DFT results

* WMnCo2 (F-43m): DFT (r2SCAN) mean atomic volume 13 Å³ per atom
* chromium nickel carbide CrNiC (Pnma): DFT (r2SCAN) ρ 7.21 g/cm³, energy relative to the most stable decomposition products 83 meV atom⁻¹, cohesive energy (E_coh) 5.17 eV/atom, density of states at the Fermi level 0.47 per eV per atom
* Sr3PbPoTe3 (Pm-3m): r2SCAN+rVV10 mean atomic volume 37 Å³ per atom
* copper ruthenium oxide Cu5RuO4 (C2/m): DFT (r2SCAN) (remark: the magnetic order is undecided) largest atom-resolved magnetic moment 1.04 μB, μ_0M_s 0.00 T, Fermi-level spin polarization magnitude 0.00 %, energy of the lowest non-ferromagnetic order relative to the ferromagnetic state -47 meV per magnetic atom
* palladium telluride Pd7Te (Fm-3m): r2SCAN+DMFT at 600 K with a fixed double counting, paramagnetic PM-state E_gap (DMFT) 0.0 eV, DMFT mass enhancement 1/Z 1.11, γ per formula unit (DMFT) 22.2 mJ/(mol K²), largest instantaneous local magnetic moment along one axis from DMFT 0.63 μB, largest PM-state long-lived site magnetic moment along one axis calculated with DMFT 0.09 μB
* sodium niobium fluoride NaNbF6 (Fm-3m): AFQMC on the volume (with the RPA's size correction) volume from auxiliary-field quantum Monte Carlo 18.01 Å³ per atom, volume correction ΔV/V from AFQMC -1.1 %
* iron molybdenum oxide Fe4Mo3O15 (R3): r2SCAN+U (remark: the magnetic order is undecided) largest atom-resolved magnetic moment 3.89 μB, μ_0M_s 0.00 T, energy of the lowest non-ferromagnetic order relative to the ferromagnetic state -143 meV per magnetic atom
* lanthanum magnesium telluride La2Mg2Te5 (Cmc21): DFT (r2SCAN) mean atomic volume 31 Å³ per atom
* MgTa2Mn (P4/mmm): DFT (r2SCAN) mean atomic volume 17 Å³ per atom
* Y2TaPdS6 (P21/m): r2SCAN+rVV10 formation energy -1.6 eV/atom
* MnFeF5 (C2/c): r2SCAN+U magnetic moment per atom 0.0 μB per atom
* titanium nickel nitride Ti5NiN (C2/m): DFT (r2SCAN) mean atomic volume 14 Å³ per atom
* cesium magnesium telluride Cs2MgTe2 (Ibam): r2SCAN+rVV10 bulk modulus B 17 GPa
* magnesium manganese selenide MgMn2Se3 (P63/mcm): DFT (r2SCAN) computed band-gap energy 1.7 eV
* intermetallic Rb2PbSn (C2/c): hybrid DFT (HSE06) computed band-gap energy 1.1 eV
* Sr2O(O3) (Cmcm): DFT (r2SCAN) magnetic moment per atom 0.0 μB per atom
* intermetallic TaFeAl2 (P-3m1): DFT (r2SCAN) magnetic moment per atom 0.7 μB per atom
* barium iron arsenide BaFe2As2 (I4/mmm): DFT (r2SCAN) ρ 6.15 g/cm³, energy relative to the most stable decomposition products -90 meV atom⁻¹, cohesive energy (E_coh) 4.11 eV/atom, density of states at the Fermi level 0.09 per eV per atom
* AcSbS3 (P21/c): r2SCAN+rVV10 ρ 5.91 g/cm³, energy relative to the most stable decomposition products -8 meV atom⁻¹, cohesive energy (E_coh) 4.62 eV/atom
* bismuth titanium oxide BiTiO3 (P-1): r2SCAN+U+rVV10 mean atomic volume 15 Å³ per atom
* hafnium technetium oxide HfTcO4 (P2/c): DFT (r2SCAN) bulk modulus B 217 GPa
* Mg3GeO5 (C2/m): DFT (r2SCAN) ρ 4.05 g/cm³, energy relative to the most stable decomposition products 44 meV atom⁻¹, cohesive energy (E_coh) 5.19 eV/atom
* TaW2N5 (Cmcm): DFT (r2SCAN) mean atomic volume 12 Å³ per atom
* cesium barium chloride Cs6BaCl8 (Fm-3m): DFT (r2SCAN) bulk modulus B 12 GPa